Calculated properties

Calculations on substitutional As on the S site (AsS) (site 3 of 4) in Pb₅Sn₃S₄Se₄ (Pmm2, No. 25) (x_As = 25%) with r2SCAN+rVV10 yield a theoretical highest occupied to lowest unoccupied eigenvalue gap of 0.000 eV.
Calculations on a neutral Bi vacancy in SrBi2O6 (P63/mcm) (36-atom cell, from the pure elements) with GGA-PBEsol yield an E_form of 10.94 eV.
Calculations on a (100) slab of Ag₇Al₃ (P-1, No. 2) (7.8 Å thick layer) with LDA (remark: doubtful: it includes the strain energy of another functional's geometry) yield a specific surface energy of 1.36 J/m^2.
With LDA, we obtain for Hf₃Zr₃TiN₇ (I4mm, No. 107) an average DOS within approximately ±0.4 eV of the Fermi level of 0.340 states/eV per atom.
With r2SCAN+SOC, we obtain for Rh substituting for V in D022 VAl3 (I4/mmm) (1 in 9) an average DOS within approximately ±0.4 eV of the Fermi level of 0.251 states/eV per atom.
With HSE, we obtain for Ba2Y2TeSe3H2 (Fmmm) a volumetric mass density of 4.931 g/cm³, an average nearest-neighbour interatomic distance of 2.700 Å, a unit-cell edge length a of 8.627 Å, a lattice parameter b of 11.14 Å, a c lattice constant of 11.48 Å and an average nearest-neighbor distance around Se (CN = 2) of 2.780 Å.
With HSE, we obtain for Rb₄ThSe₄ (P-1, No. 2) a theoretical bandgap of 2.36 eV.
Calculations on substitutional Ti on the Sb site (TiSb) in KB₂SbO₆ (R-3, No. 148) (on 1 of 4 sublattice sites) with GGA-PBEsol yield a total spin moment ms of the cell of 0.999 μB and a max. atomic spin moment ms of 0.079 μB.
With HSE, we obtain for substitutional S on the O site (SO) (site 3 of 4) in YLuGe₂O₇ (C2, No. 5) (on 1 of 21 sublattice sites) a theoretical max. energy gap near EF of 5.136 eV and a theoretical highest occupied to lowest unoccupied eigenvalue gap of 5.136 eV.
Calculations on BaCaCuO₃ (P-1, No. 2) with GGA-PBEsol yield an average DOS within approximately ±0.4 eV of the Fermi level of 0.124 states/eV per atom.
Calculations on a neutral missing Sc atom (VSc) in BaSc₂Pt₂ (I4/mmm, No. 139) (25 atoms/cell) with SG4 yield an average DOS within approximately ±0.4 eV of the Fermi level of 0.691 states/eV per atom.
Calculations on a (001) slab of LaYS₃ (P2₁/m, No. 11) (15.6 Å thick layer) with GGA-PBEsol yield an ionization potential (IP) of 5.71 eV.
Calculations on a (010) slab of Ir₇Rh₃ (C2/m, No. 12) (5.7 Å thick layer) with LDA yield a workfunction of 5.19 eV.
With r2SCAN+SOC, we obtain for the (100) surface of WMo8 (I4/mmm) (9.4 Å film) an average DOS within approximately ±0.2 eV of the Fermi level of 0.934 states/eV per atom.
With HSE06+D3(BJ), we obtain for VSiTe (P4/nmm, No. 129) a theoretical bandgap of 0.00 eV.
Calculations on a (11-20) slab of CdAlSbSe (R3m, No. 160) (15.2 Å thick layer) with r²SCAN yield a conduction band minimum below the vacuum level of 3.96 eV.
Calculations on neutral Zn on the Cd site (ZnCd) (site 1 of 3) in Mg₂Cd₃Zn₃S₈ (Pm, No. 6) (32 atoms per supercell, pure elements as reference) with PET-MAD-S 1.6 (machine-learned potential) yield an E_form of -0.33 eV.
With r²SCAN, we obtain for substitutional Cl on the C site (ClC) (2-fold site) in Mg₂C₃ (P2₁/c, No. 14) (on 1 of 18 sublattice sites) a substitution energy E_sub of 5.03 eV.
With GGA-PBEsol, we obtain for substitutional W on the Co site (WCo) in B2 CoSi (x_W = 12.5%) an average DOS within approximately ±0.4 eV of the Fermi level of 0.696 states/eV per atom, a spin polarization near the Fermi level of -5.08 %, a total spin moment ms of the cell of 0.789 μB and a max. atomic spin moment ms of 0.146 μB.
With MACE-MPA-0 (machine-learned potential), we obtain for Nb₈Pd (I4/mmm, No. 139) a compression modulus of 178 GPa.
With GGA-PBEsol, we obtain for a (001) slab of CrNi₄ (I4/m, No. 87) (5.2 Å thick layer) a workfunction of 4.88 eV.
Calculations on Rb₂CaNiF₆ (Fm-3m, No. 225) with r²SCAN yield a unit-cell edge length a of 8.492 Å.
Calculations on I substituting for Te (site 3 of 5) in TlGe3SbTe5 (Cm) (1 in 15) with GGA-PBEsol yield a substitution energy E_sub of 0.07 eV.
With optB88-vdW, we obtain for a (010) slab of Ag₂Nb₃Se₆Te (Amm2, No. 38) (5.1 Å thick layer) an average DOS within approximately ±0.2 eV of the Fermi level of 0.476 states/eV per atom.
Calculations on Ca3InN3 (Cmcm) with WC yield a theoretical highest occupied to lowest unoccupied eigenvalue gap of 0.144 eV.
Calculations on a (010) slab of Ti₂NbC (C2/m, No. 12) (10.6 Å thick layer) with HISS (remark: doubtful: it includes the strain energy of another functional's geometry) yield a specific surface energy of 2.84 J/m^2.
With r²SCAN, we obtain for a (100) slab of ScB₄ (P4/mbm, No. 127) (3.5 Å thick layer) a workfunction of 4.19 eV.
Calculations on the (100) surface of Ta4Mo3 (C2/m) (10.1 Å film) with optB86b-vdW yield a workfunction of 4.30 eV.
Calculations on the (110) surface of MgCoAs (Pnma) (5.0 Å film) with r²SCAN yield a workfunction of 4.05 eV.
Calculations on a (110) slab of GeSiC (I4₁md, No. 109) (4.7 Å thick layer) with PET-MAD-S 1.6 (machine-learned potential) yield a specific surface energy of 1.31 J/m^2.
With PET-OMAD-S (machine-learned potential), we obtain for a (100) slab of CsAlTe₂ (I4/mcm, No. 140) (4.5 Å thick layer) a specific surface energy of 0.18 J/m^2.
With GGA-PBEsol, we obtain for MoW₅Ir₄Ni₂ (Cm, No. 8) an E_f of -0.05 eV per atom.